Q: What does DFT (PBEsol) give for Ag₂ScPd₂ in C2/m?
A: The average of the 14 shortest interatomic distances from the Ag site is 2.997 Å.

Q: What does DFT (PBEsol) give for CsAgLi₂Sn₂S₄ in Cm?
A: The average of the 14 shortest interatomic distances from the Ag site is 3.335 Å.